DFT results

| crystal | symmetry | system | method | remark | result | lab value |
|---|---|---|---|---|---|---|
| PdSeS | P21/c, no. 14 | -1% uniaxial deformation along [001] | rVV10 | without LO-TO splitting | highest-frequency Γ mode without LO–TO splitting 400 cm-1 | - |
| tin monoxide | P4/nmm, no. 129 | lattice parameters set to PbO values | rev-vdW-DF2 | - | bulk modulus B0 17 GPa | unstrained SnO (P4/nmm): bulk modulus = 35 GPa |
| Co3Ni3Cd2N2 | Pmmm, no. 47 | +4.5% uniaxial deformation along [100] | AM05 | - | mean density of states in a window of roughly ±0.2 eV centred on EF 0.911 states/eV per atom; spin polarization near the Fermi level -43.10 %; maximum site-projected spin moment 1.054 μ_B | - |
| GaAlAsSb | P3m1 | - | PBE+D3 | doubtful: it includes the strain energy of another functional's geometry | E_f -0.26 eV per atom | - |
| V2MoRu3Si3 | Amm2, no. 38 | lattice parameters set to Ta2MoRu3Si3 values | PBE | - | mean density of states in a window of roughly ±0.2 eV centred on EF 1.056 states/eV per atom | - |
| GeSe | - | sheet, +3% uniaxial strain along a shortest lattice vector | PBEsol | - | valence band maximum below the vacuum level 4.45 eV | - |
| GeSb2S4 | - | 2D sheet | WC | - | theoretical E_gap 0.00 eV | - |
| Rb2LiBiCl6 | P4/mmm, no. 123 | lattice parameters set to Cs2LiBiCl6 values | LDA | - | conduction-band effective mass 0.20 m0 | - |